Calculated properties

crystal	case	functional	remark	result
bare Ru(0001)	reaction HfCl4 → HfCl3* + Cl* at a full inhibitor layer of methanethiol (bound by MeSH → CH3S* + ½ H2; 6.3 per nm²), 1.57 nm² cell	optB88-vdW//r2SCAN+rVV10	not checked against measurements	energy change of reaction from isolated reactants to adsorbed products -0.56 eV
H-covered Si(001)-2×1, strained by +3.0% in its plane	reaction H* + H* → H2(g) (recombinative desorption) with one atom from each of two neighbouring top atoms that aren't dimerised (SiH-H and SiH-H), 2.51 nm² cell	ωB97M-V//r2SCAN+rVV10	not checked against measurements	energy change of reaction, final state = separated products 0.39 eV; energy of reaction to the adsorbed products (desorption not included) 0.37 eV; desorption energy of the gaseous product 0.02 eV
dissociation of adsorbed Ti(CH3)Cl3 into Ti(CH2)Cl3* and H* on Si-terminated C54 TiSi2(111)	-	optB88-vdW//rev-vdW-DF2	this method puts whole depositions too far uphill	ΔEr (each adsorbed species calculated separately) 0.15 eV
the reaction RhCp(CO)2* + H* → Rh(CO)2* + CpH* on Si-terminated MnP-type RhSi(011) (axes b < a < c)	-	RPBE//rev-vdW-DF2	this method puts whole depositions too far uphill	ΔEr (each adsorbed species calculated separately) -1.25 eV
elementary step H2O* → OH* + H* on O-covered Rh(111) with 7.9 preadsorbed O atoms per nm²	surface cell area 1.01 nm²	optB88-vdW//rev-vdW-DF2	not checked against measurements; the layer rearranges into a higher form than its reference, and a lower one may exist; the search may have missed a lower arrangement of the layer	ΔEr (each adsorbed species calculated separately) 1.08 eV
clean tungsten (110) surface	reaction ethanedithiol → S* + C2H4* + S* + H* + H* (in which further bonds part too; ethanedithiol = 1,2-ethanedithiol), 1.13 nm² supercell	RPBE//r2SCAN+rVV10	not checked against measurements; other bonds change too	reaction energy with the products still adsorbed and the surface annealed, referenced to the separated reactants -6.97 eV
the reaction CH2CCH* + O* → CHCCH* + OH* on Mo(321)	-	RPBE//rev-vdW-DF2	not checked against measurements	ΔEr (each adsorbed species calculated separately) 0.25 eV
surface decomposition of COH* to CO* + H* on the Si termination of tetragonal-phase WSi2(112)	-	optB88-vdW//rev-vdW-DF2	not checked against measurements	ΔEr (each adsorbed species calculated separately) -0.62 eV
CHOH* dissociation into CH* and OH* on the Co/Si-terminated CoSi(100) surface	-	rev-vdW-DF2	not checked against measurements	ΔEr (each adsorbed species calculated separately) -1.01 eV
Si0.5Ge0.5(100)-(2×1), with one H on each dimer atom	etch step H(g) → H (on its neighbour Ge), with the surface's Ge-Ge parted (the first reaction of H• near the Ge-Ge back bond of (*Ge)2GeH2; once the site has reacted with 1 H2), 1.22 nm² cell	HSE06-D3(BJ)//r2SCAN+rVV10 with a ωB97M-V cluster correction	not checked against measurements; one random arrangement of the alloy	ΔE_rxn (separated reactants → product) -0.86 eV
the reaction TiI* + H* → Ti* + HI* on N/Ti-terminated TiN(100)	-	r2SCAN+rVV10//rev-vdW-DF2	this method puts whole depositions too far uphill	ΔEr (each adsorbed species calculated separately) 2.76 eV
bond scission in MoO2(NH)* to give MoO2* and NH* on a β-Mo2N(001) slab terminated by Mo and N atoms	-	RPBE//rev-vdW-DF2	this method puts whole depositions too far uphill	ΔEr (each adsorbed species calculated separately) -0.25 eV
elementary step CH3CH2NHCH3* → CH3NHCH2CH2* + H* at the Ni/Si-terminated (111) surface of NiSi	-	r2SCAN+rVV10//rev-vdW-DF2	not checked against measurements	ΔEr (each adsorbed species calculated separately) -0.64 eV
surface reaction BC(ads) → B(ads) + C(ads) on CoSi2(111) with Si termination	-	r2SCAN+rVV10//rev-vdW-DF2	not checked against measurements; the surface itself rearranges	ΔEr (each adsorbed species calculated separately) 1.35 eV
elementary step CH3NH* → CH2NH* + H* at the Si/Ti-terminated (0001) surface of Ti5Si3	-	optB88-vdW//rev-vdW-DF2	not checked against measurements; the program warned about an electronic state	ΔEr (each adsorbed species calculated separately) -0.90 eV
methylated amorphous SiO2 (a model of SiOCH), with 2.8 Si-CH3 and 1.4 OH per nm²	reaction [C4H12NSi]* + Ru(C6H6)(chd) → [C4H12NSi]Ru(C6H6)* + chd (Ru(C6H6)(chd) = (benzene)(1,3-cyclohexadiene)ruthenium) at a full inhibitor layer of bis(dimethylamino)dimethylsilane (bound by SiMe2(NMe2)2 + H* → SiC4H12N* + C2H7N; 0.7 per nm²), 1.45 nm² cell	HSE06-D3(BJ)//r2SCAN+rVV10	not checked against measurements; one patch of a glass that a learned potential made; the slab may have a lower form	ΔE_rxn (separated reactants → separated products) 2.14 eV